DFT results

According to PBEsol on HSE06 geometries, the indium–scandium complex (In<sub>Hf</sub>–Sc<sub>Hf</sub>) in monoclinic hafnia (charge -1, spin 1/2, about C1 symmetry, nucleus: In with 7 O at 2.10 to 2.40 Å, part of the defect, 2.4 Å from the atom with the most spin) (remark: a lower, rearranged state exists) has a ¹¹⁵In nuclear quadrupole coupling constant of 136 MHz and a ∫(ρ↑ − ρ↓) dV over the atom's Voronoi cell of 0.003 electrons. At the GGA-PBEsol level, the band of the Zr-O stretch of OH bonded to Zr (the higher in wavenumber of 2 such; one mode per cell) at the reacting site before the step Zr-O-H* + Hf(NMe2)4 → Zr-O-Hf(NMe2)3* + HNMe2 (earlier: ZrCl4 binds at O-H and loses Cl as HCl, then H2O replaces the grafted group's Cl with OH, releasing HCl (three times)) on hydroxylated α-cristobalite SiO<sub>2</sub>(101) (single silanols, 4.9 OH/nm²) (supercell cross-section 1.6 nm²) (remark: not checked against measurements; less sure, as it couples to atoms that were held; rough, from few k-points) shows an in-plane infrared intensity I<sub>x</sub> + I<sub>y</sub> per cell of 230 km/mol.